{"formula": "the aqueous cleavage of the Si-N bond of Si(NHSiH3)(OSiH3)(OH)-NHSiH3 (a cluster model of silicon oxynitride) by HF with H3O⁺", "case": "3 further explicit waters, etchant at 1 mol/L, its parts already together, associative path", "xc": "LC-ωPBE-D3(BJ)/SMD//B3LYP-D4", "remark": "this method missed its lab check; the change with temperature is unreliable; ωB97M-V's Si-N barriers are far below those from measured etch rates", "common logarithm of the transition-state theory (TST) rate per bond per second with 1 molar pre-associated etchant at 80 °C": 6.4}
{"formula": "the aqueous cleavage of the Si-O bond of Si(OH)3-OH by F⁻", "case": "3 further explicit waters, etchant at 1 mol/L, associative path", "xc": "LC-ωPBE-D3(BJ)/SMD//B3LYP-D4", "remark": "this method missed its lab check; the change with temperature is unreliable", "log10 of the per-bond transition state theory rate in s⁻¹ at 80 °C in 1 M etchant": -1.2}
{"formula": "Sn–O bond cleavage in Sn(OH)₃-OSn(OH)₃ (SnO₂ cluster model) by HF₂⁻ and NH₄⁺ in aqueous solution", "case": "3 further explicit waters, etchant at 1 mol/L, its parts already together, a path on which the metal first binds the new group", "xc": "ωB97M-V/C-PCM//B3LYP-D4", "remark": "this method missed its lab check; the change with temperature is unreliable; the metal has fewer neighbors than in many solids, so may react far more easily than its film; the metal may hold too few waters; ωB97M-V's barriers on metals are below measured ones; forms with a further bridge, which can be much lower, were left out", "common logarithm of the transition-state theory (TST) rate per bond per second with 1 molar pre-associated etchant at 80 °C": 4.5}
{"formula": "GeH(GeH₃)(SiH₃)-GeH₃/H2O etch reaction (SiGe cluster model, Ge-Ge bond breaking, aqueous)", "case": "3 further explicit waters, in pure water, direct path with no adduct", "xc": "PBE0-D3(BJ)/SMD//B3LYP-D4", "remark": "this method missed its lab check; the change with temperature is unreliable; a lower path may exist; ωB97M-V's barriers for Ge and SiGe are far above those from measured etch rates", "log10 of the reaction rate per bond in 1/s from the Eyring equation for pure water at 80 °C": -14.8, "log10 of the reaction rate per bond in 1/s from the Eyring equation for pure water at 160 °C": -10.8}
{"formula": "the aqueous cleavage of the Si-F bond of Si(OSiH3)(OH)2-F (a cluster model of fluorinated SiO2) by water", "case": "3 further explicit waters, in pure water, associative path", "xc": "r2SCAN-D4/SMD//B3LYP-D4", "remark": "this method missed its lab check; the change with temperature is unreliable", "log10 of the reaction rate per bond in 1/s from the Eyring equation for pure water at 80 °C": 2.2, "log10 of the reaction rate per bond in 1/s from the Eyring equation for pure water at 160 °C": 2.4}
{"formula": "the aqueous cleavage of the Si-As bond of SiH2(OH)-AsH2 (a cluster model of arsenic-doped silicon) by OH⁻", "case": "3 further explicit waters, etchant at 1 mol/L, associative path", "xc": "DLPNO-CCSD(T)/CBS//B3LYP-D4 plus ωB97M-V/SMD solvation", "remark": "this method missed its lab check; the change with temperature is unreliable", "log10 of the per-bond transition state theory rate in s⁻¹ at 80 °C in 1 M etchant": 3.7}
{"formula": "aqueous-phase oxidation of GaCl₂(H₂O)-NH₂ (a model cluster for GaN) with H₂O₂ at the Ga-N bond", "case": "3 further explicit waters, etchant at 1 mol/L, multistep oxidation", "xc": "PBE0-D3(BJ)/SMD//B3LYP-D4", "remark": "this method missed its lab check; the change with temperature is unreliable; the metal has fewer neighbors than in many solids, so may react far more easily than its film; the metal may hold too few waters; ωB97M-V's barriers on metals are below measured ones", "log10 of the per-bond transition state theory rate in s⁻¹ at 80 °C in 1 M etchant": -12.1}
{"formula": "aqueous cleavage of the Si-Ge bond of Si(OSiH3)(GeH3)2-GeH3 (a cluster model of SiGe under its native oxide) by HF", "case": "3 further explicit waters, etchant at 1 mol/L, associative path", "xc": "LC-ωPBE-D3(BJ)/SMD//B3LYP-D4", "remark": "this method missed its lab check; the change with temperature is unreliable; ωB97M-V's barriers for Ge and SiGe are far above those from measured etch rates", "log10 of the per-bond transition state theory rate in s⁻¹ at 80 °C in 1 M etchant": -2.7}
{"formula": "the aqueous cleavage of the W-O bond of WO2(OH)-OWO2OH (a cluster model of WO3) by HBr", "case": "3 further explicit waters, etchant at 1 mol/L, its parts already together, a path on which the metal first binds the new group", "xc": "LC-ωPBE-D3(BJ)/SMD//B3LYP-D4", "remark": "this method missed its lab check; the change with temperature is unreliable; the metal has fewer neighbors than in many solids, so may react far more easily than its film; the metal may hold too few waters; ωB97M-V's barriers on metals are below measured ones; forms with a further bridge, which can be much lower, were left out", "common logarithm of the transition-state theory (TST) rate per bond per second with 1 molar pre-associated etchant at 80 °C": 5.8}
{"formula": "wet-etch step in which aqueous OH⁻ breaks the Si-Ge bond of the SiGe cluster model SiH(OH)₂-GeH₃", "case": "3 further explicit waters, etchant at 1 mol/L, associative path", "xc": "r2SCAN-D4/SMD//B3LYP-D4", "remark": "this method missed its lab check; the change with temperature is unreliable; ωB97M-V's barriers for Ge and SiGe are far above those from measured etch rates", "log10 of the per-bond transition state theory rate in s⁻¹ at 80 °C in 1 M etchant": 5.7}
{"formula": "the aqueous cleavage of the Si-H bond of SiH(SiH3)2-H (a cluster model of silicon) by HF2⁻", "case": "2 further explicit waters, etchant at 1 mol/L, associative path", "xc": "DLPNO-CCSD(T)/CBS//B3LYP-D4 plus ωB97M-V/SMD solvation", "remark": "this method missed its lab check; the change with temperature is unreliable", "log10 of the per-bond transition state theory rate in s⁻¹ at 80 °C in 1 M etchant": -1.5}
{"formula": "SiH(SiH₃)₂-SiH₃ + ClO⁻ reaction in water (Si–Si bond oxidation, silicon cluster model)", "case": "3 further explicit waters, etchant at 1 mol/L, one-step oxidation", "xc": "ωB97M-V/C-PCM//B3LYP-D4", "remark": "this method missed its lab check; the change with temperature is unreliable", "log10 of the per-bond transition state theory rate in s⁻¹ at 80 °C in 1 M etchant": 3.0}